## amorphous In-Zn-O with In:Zn = 1:5, Zn atom (bonded to 4 O; 3.52 Å from the defect) at an O vacancy holding one H (charge +1; as H on metal; the missing O was bonded to 4 Zn; nearest metals Zn at 1.8 Å, Zn at 1.8 Å, Zn at 2.4 Å, Zn at 2.9 Å and Zn at 3.1 Å)
r²SCAN results
remark: not checked against measurements; a learned potential made the glass; without the cell's charged background, about 0.2 eV higher per unit of positive charge; with the core hole its sign may differ
Zn 1s BE shift (initial state only) vs. mean Zn BE of the defect-free film: 0.12 eV
initial-state contribution to the Zn 1s binding energy shift, referenced to the same atom with no defect present: -0.29 eV